First-principles data

orthorhombic MoSSe (Pmma, orthorhombic), isolated sheet, 2 layers / r2SCAN+rVV10 / electron affinity 4.16 eV
(11-20)-oriented hexagonal NaLiO2 surface (P6_3/mmc, hexagonal), 8.2 Å film / HISS / electron affinity 0.77 eV
(010)-oriented orthorhombic MgCd2SSe2 surface (Cmc2_1, orthorhombic), 3.6 Å film / PBEsol+D3 / electron affinity 3.64 eV
(100)-oriented tetragonal Zr2PtSi2 surface (P4/mbm, tetragonal), 6.3 Å film / GGA-PBEsol / electron affinity 3.74 eV
(010)-oriented orthorhombic PbBrI surface (Pnma, orthorhombic), 11.2 Å film / r2SCAN+rVV10 / electron affinity 3.81 eV
(10-10)-oriented trigonal Al2GaB3N6 surface (P31m, trigonal), 8.6 Å film / r²SCAN / electron affinity 2.20 eV
InSb2S4F, Ge_Sb (5-fold site) in a sheet, 1 in 8 / LDA (remark: doubtful) / electron affinity 5.24 eV
(100)-oriented tetragonal Rb2NiCl5 surface (I4mm, tetragonal), 7.0 Å film / HISS / electron affinity 5.88 eV
RuPSe (P21/c), (010) surface, 11.8 Å film / HSE / electron affinity 4.57 eV
BaAlSnH (P3m1), (11-20) surface, 6.9 Å film / r²SCAN / electron affinity 3.73 eV
(11-20)-oriented rhombohedral Cd2In2O5 surface (R3m, rhombohedral), 7.1 Å film / vdW-DF2 / electron affinity 5.61 eV
(110)-oriented monoclinic SrIn2I4 surface (C2/m, monoclinic), 13.3 Å film / HSE / electron affinity 2.49 eV
(110)-oriented triclinic La3AuS6 surface (P-1, triclinic), 3.6 Å film / PBEsol+D3 / electron affinity 4.28 eV
(10-10)-oriented hexagonal RbNiBr3 surface (P6_3/mmc, hexagonal), 12.5 Å film / r2SCAN+rVV10 (remark: not the ground state) / electron affinity 3.65 eV
orthorhombic SnO (Pca2_1, orthorhombic), isolated sheet, 1 layer / HISS / electron affinity 2.41 eV [experiment: SnO (P4/nmm): electron affinity = 3.8 eV (printed film about 4 nm thick, UPS)]
(010)-oriented monoclinic CaHOAt surface (C2/m, monoclinic), 10.4 Å film / GGA-PBEsol / electron affinity 2.37 eV